Simulation summary

| Compound | Symmetry | Method | Result |
|---|---|---|---|
| Al2IrMgBa | P4/mmm, #123 | r2SCAN meta-GGA | frequency of the uppermost Ba NQR line 2.27 MHz |
| ordered Sr0.5Ca0.5AuGe | P-3m1, #164 | r2SCAN meta-GGA | frequency of the uppermost Ge NQR line 1.55 MHz |
| AuCu3Pd2 | P4/mmm, #123 | r2SCAN meta-GGA | frequency of the uppermost Au NQR line 54.4 MHz |